| crystal | symmetry | case | functional | remark | result |
|---|---|---|---|---|---|
| Sn<sub>2</sub>HfSiO<sub>6</sub> | R3 | two-dimensional crystal, 2L | HSEsol | - | calculated minimum direct band gap 4.153 eV |
| BaNi<sub>2</sub>Sn<sub>2</sub>O<sub>7</sub> | I4/mmm | F incorporated on the O sublattice (6-fold site), substituted fraction x = 1/14 | PBE0 | not the ground state; doubtful: the moment doesn't fit the electron count, so bands are partly filled on this k-mesh | calculated largest gap near E<sub>F</sub> 1.645 eV; calculated gap between the highest occupied and lowest unoccupied levels 0.000 eV; total magnetic moment per cell 7.75 μB; maximum local spin moment 1.702 μB |